DFT results

Task: estimate the r2SCAN meta-GGA result for a (001)-oriented surface of ditantalum carbide (space group Fd-3m, no. 227) (slab thickness = 8.8 Å).
Answer: workfunction 4.1 eV

Task: estimate the DFT (PBE) result for a (110)-oriented surface of AlCuCo (space group F-43m, no. 216) (slab thickness = 9.7 Å).
Answer: workfunction 4.1 eV

Q: What does DFT (PBEsol) give for a (11-20)-oriented surface of ordered W0.5Mo0.5C (space group P-6m2, no. 187) (slab thickness = 5.8 Å)?
A: The workfunction is 4.5 eV.

Task: estimate the DFT (PBE) result for a (001)-oriented surface of tin monocarbide (space group Fm-3m, no. 225) (slab thickness = 4.7 Å).
Answer: workfunction 4.2 eV

Task: estimate the r2SCAN meta-GGA result for a (11-20)-oriented surface of W3TaTi2 (space group P3m1, no. 156) (slab thickness = 9.0 Å).
Answer: workfunction 4.7 eV

Task: estimate the DFT (PBE) result for a (100)-oriented surface of NiRu5 (space group Pmn21, no. 31) (slab thickness = 8.1 Å).
Answer: workfunction 4.5 eV

Task: estimate the DFT (PBE) result for a (010)-oriented surface of TaLi2SbN4 (space group C2/m, no. 12) (slab thickness = 7.7 Å).
Answer: workfunction 5.0 eV

Q: What does DFT (PBE) give for a slab model of the (010) surface of NiFeB2 (roughly 7 angstroms thick, using the ordered phase's crystallographic axes, outermost iron atoms replaced by manganese)?
A: The workfunction is 4.3 eV.